DFT results

DFT-r2SCAN gives interstitial Ru in Al8SbAs7 (F-43m) (an ordered alloy) a net atomic charge of Ru from Bader analysis, defect charge state +2 of -0.40 e, a net atomic charge of Ru from Bader analysis, defect charge state +1 of -0.56 e and a net atomic charge of Ru from Bader analysis, defect charge state 0 of -0.71 e.
DD-PBE0 on HSE06 geometries gives Cr_{Ti} in rutile TiO2 (P42/mnm, #136) (charge -1, spin 3/2, about D2h symmetry, nucleus: Ti with 6 O at 1.93 to 2.02 Å, 3.54 Å from the atom with the most spin, mean of 4 alike) (remark: hardly checked against measurements for such a metal) an A_iso(⁴⁷Ti) of -0.46 MHz and a ⁴⁷Ti anisotropic hyperfine coupling b (A∥ = a + 2b) of -0.16 MHz.
harmonic transition-state theory on optB88-vdW//rev-vdW-DF2 predicts that *CH3CH2OH → *CH2CH2OH + *H on Mo(110) predosed with chlorine to 8.9 atoms nm⁻² (slab cell with a surface area of 1.12 nm²) (remark: the same calculation in rev-vdW-DF2 missed its lab check on clean surfaces' barriers; the layer rearranges into a higher form than its reference, and a lower one may exist) has a log10(kf/s⁻¹) at 200 °C of -7.7, a log10(kf/s⁻¹) at 300 °C of -4.5, a log10(kf/s⁻¹) at 400 °C of -2.1, a log₁₀(k_−1/s⁻¹), reverse step, per site with θ = 1 for each reacting adsorbate, T = 300 °C of 7.7 and a common logarithm of the reaction probability per surface collision from the gas phase at 300 °C, layer blocking not included of -17.1.
rev-vdW-DF2 predicts that the band of the symmetric N-H stretch of weakly hydrogen-bonded NH2 bonded to Hf and Si (one mode per cell) at the reacting site before the step N-HfCl3* + N2H4 → N-HfCl2(NHNH2)* + HCl (earlier: HfCl4 binds at N-H and loses Cl as HCl) on β-Si3N4(0001) with 6.0 NH2 and 6.0 NH per nm² (1.5 nm² cell) (remark: not checked against measurements) has a per-cell infrared absorption intensity for light polarized normal to the surface of 0.1 km/mol.
HSE06+D3(BJ)//r2SCAN+rVV10 predicts that an isolated Mg atom on a single MoTe2 layer (before reaction with the surface) (remark: the same calculation in r2SCAN+rVV10 missed its lab check) has an adsorption energy relative to the isolated gas-phase atom (positive = exothermic) of 0.48 eV.
DFT-PBEsol gives Re_2 cluster adsorbed on Cu(111) (most stable structure located, not reacted with the substrate) (remark: the same calculation in r2SCAN+rVV10 missed its lab check) an Eb/n relative to isolated adatoms (positive = attractive) of 1.75 eV, a reaction energy for cluster(N) → cluster(N−1) + isolated adatom, all adsorbed of 3.50 eV, an energy per atom relative to the bulk metal of 3.71 eV and an average energy per atom needed to remove all atoms of the cluster from the surface to vacuum as free atoms of 5.07 eV.
PBE0-D3(BJ)//ωB97X-D3(BJ) predicts that gaseous Hf(OMe)4(NMe3) (name: tetramethoxo(trimethylamine)hafnium) (remark: not checked against measurements) has a vertical IP of 8.61 eV and an adiabatic IP (cation fragments into a weakly bound complex) of 7.51 eV.
optB88-vdW//rev-vdW-DF2 gives the step Al(CH3)2Cl* → Al(CH3)2* + Cl* on Cl-precovered CoAl(110) (Al/Co termination, 6.6 Cl nm⁻²) (slab cell with a surface area of 0.91 nm²) (remark: the same calculation in rev-vdW-DF2 missed its lab check on clean surfaces' barriers; an adsorbed state may be short-lived; the program warned about an electronic state; the layer rearranges into a higher form than its reference, and a lower one may exist; no saddle, and the path may rise further) an activation energy along the proposed path, from the adsorbed reactant of 0.44 eV.
PBEsol ΔSCF on r2SCAN geometries predicts that B on Ga's site next to interstitial Li in wurtzite GaN (P63mc) (charge +1, atom: Li with 5 N at 1.87 to 2.29 Å, 1 B at 2.11 Å and 5 Ga at 2.25 to 2.54 Å, part of the defect) (remark: such values missed their lab check, which had only other elements) has a Li 1s core-level shift with respect to Li_Ga in the -2 charge state of 3.55 eV.
r2SCAN+rVV10 predicts that (La, Cl)-codoped ZrO2 in the antipolar Pbca structure (3.12% cation and 1.56% anion substitution, respectively) (fully relaxed, single Zr31LaO63Cl SQS) has an effective coordination number of Cl of 3.2 and an average bond distance of Cl to its bonded neighbors of 2.516 Å.
HISS gives interstitial O near the SiO2/Si0.75Ge0.25(110) interface, with Si0.75Ge0.25 strained to match Si (0.3 Å into the Si0.75Ge0.25 from interface 1, bonded to 2 Si at charge 0, bonded to 2 Si at charge -2, Fermi level at the VBM of Si0.75Ge0.25, against O2 molecules) (remark: one site in one model; its rebonding leaves an atom further out short of a bond; not checked against measurements) a ΔHf (q = -1) of 0.36 eV.
r2SCAN+rVV10 predicts that a free-standing (-111) film of 6 cation layers cut from monoclinic (P21/c) ZrO2 (bare, doped with 2 Ga for Zr and 1 O vacancy per 44 Å² cell, dopants in the outermost cation layer) (remark: not checked against measurements) has an average ECN of Ga of 4.3, a mean Ga–ligand bond length of 1.932 Å, a mean QTAIM charge of Ga of 1.92 e, a shortest Ga–Ga distance of 3.21 Å, a shortest Ga–V_O distance of 2.27 Å and an average bond vector change in regions remote from the dopants of 0.05 Å.
one-shot HSE06 on r2SCAN+rVV10 orbitals and geometries predicts that a vacuum-separated HfO2 (101) slab containing 5 cation planes and constructed from the tetragonal structure (space group P42/nmc) (Miller indices referred to a 3.6 × 3.6 × 5.2 Å cell, 5 H2O adsorbed per 45 Å² surface cell on each side) (remark: not checked against measurements; it may have no barrier to the lower form; some molecules are loosely bound and turn easily; sensitive to the arrangement of H; only metastable; the k-mesh can miss a band edge) has a bulk-referenced electron affinity (average of the two surfaces) of -0.01 eV.
DFT-HSE06 gives Ga on As's site next to S on As's site in zinc-blende GaAs (F-43m) (in its lowest form at each charge) a lowest principal value of the force dipole tensor at defect charge q = -1, Fermi level at the top of the valence band (positive when it dilates the crystal) of 0.7 eV, a median eigenvalue of Pij for q = -1 and EF = Ev (positive = lattice expansion) of 1.3 eV and a maximum principal elastic dipole, charge -1, EF − E_VBM = 0 (positive for expansion) of 1.9 eV.
RPBE predicts that a Si dangling bond backed by three C near the nitrided SiO2/4H-SiC interface on the polar faces (0.7 Å into the 4H-SiC from interface 1, the Si face, (0001), of 4H-SiC against nitrided SiO2, total charge 0, reaction: Si-H + HCl → Si-Cl + H2) (remark: one path at one site in one model; not checked against measurements) has an initial-state energy EIS referenced to the isolated neutral passivated dangling bond and HCl(g) of 2.31 eV, an ETS − [E(neutral passivated site) + E(HCl, gas)] of 3.28 eV and a reaction energy referenced to isolated reactants, with the products fully separated of 0.06 eV.
optB88-vdW//rev-vdW-DF2 gives OOH on Ru(0001) with 2.9 preadsorbed PF3 per nm² (slab cell with a surface area of 1.02 nm²) (remark: the same calculation in rev-vdW-DF2 missed its lab check on clean surfaces; an adsorbed state may be short-lived; a bond is so stretched that an adsorbate may be little more than its pieces; includes a transfer of charge that depends on the cell, and is probably overstated) a change in E_ads with respect to the pristine surface (positive = less strongly bound) of -0.03 eV.